Calculated properties

With SCAN+rVV10, we obtain for ScB$_{2}$ (scandium diboride) [Cmcm, orthorhombic] a density of states within about 0.2 eV of the Fermi level of 0.460 states/eV per atom. With M05, we obtain for AgBaCoH$_{6}$ (silver barium cobalt hydride) [F$\bar{4}$3m, cubic] a calculated smallest direct gap of 4.818 eV. With DFT (PBEsol), we obtain for intermetallic Ta$_{6}$ZnAu [P4/mmm, tetragonal] a density of states within about 0.4 eV of the Fermi level of 0.795 states/eV per atom. With WC, we obtain for NiMgAs (nickel magnesium arsenide) [F$\bar{4}$3m, cubic] (on the lattice of NiZnAs) a density of states within about 0.2 eV of the Fermi level of 0.489 states/eV per atom, a mean Fermi velocity of 6.142 10⁵ m/s and a largest spin moment on one atom of 0.000 μB. Calculations on C$_{2}$Hf$_{2}$SSeZr$_{2}$ [P3m1, trigonal] (P3m1 order with 5% unlike pairs) with rSCAN (remark: doubtful: it includes the strain energy of another functional's geometry) yield an energy relative to the P-6m2 order with 32% unlike pairs of 3.537 meV/atom. Calculations on intermetallic CaAgBi [P$\bar{6}$m2, hexagonal] (on the lattice of CaAgSb) with GAM (remark: doubtful: it relaxed to a cell whose proportions differ from the given one's by over 8%) yield a density of states within about 0.2 eV of the Fermi level of 0.315 states/eV per atom. With DSH, we obtain for AsMgP [C222, orthorhombic] (+1.5% shear strain between [001] and [010]) a calculated band gap of 1.8 eV. Calculations on HgInGa4Se8 [P-42m] with PET-MAD-S 1.6 (machine-learned potential) yield a volume of 26 Å³/atom. With AM05, we obtain for intermetallic Cu$_{2}$NiSn [R3m, rhombohedral] a density of states within about 0.2 eV of the Fermi level of 0.419 states/eV per atom. Calculations on BaBi2Al2O7 [R32] (-3% uniaxial strain along [0001]) with r2SCAN-L yield a volume of 17 Å³/atom. With MACE-MPA-0 (machine-learned potential), we obtain for F$_{4}$K$_{2}$O$_{2}$Ru [C2/m, monoclinic] a bulk modulus of 24 GPa. With r2SCAN meta-GGA, we obtain for NbCo$_{2}$NiSi$_{5}$ (niobium cobalt nickel silicide) [P3m1, trigonal] a formation energy of -0.4 eV/atom.